Simulation summary

At the HISS level, carbon substituting for oxygen near the interface of amorphous HfO₂ on amorphous InGaZnO₄ (6.7 Å into the amorphous InGaZnO4 from interface 1) (remark: one site in one model; shallow levels aren't counted; includes a wider rearrangement of the stack) shows a stable charge state across the a-InGaZnO₄ band gap of 6 e.
At the r2SCAN meta-GGA level, interstitial indium near the interface between amorphous SiO₂ and amorphous InGaZnO₄ in model 2 (0.6 Å into the amorphous SiO2 from interface 1, bonded to 6 O at charge +3, bonded to 6 O at charge +1) (remark: one site in one model; shallow levels aren't counted; includes a wider rearrangement of the stack) shows a stable charge state across the a-InGaZnO₄ band gap of 3 e.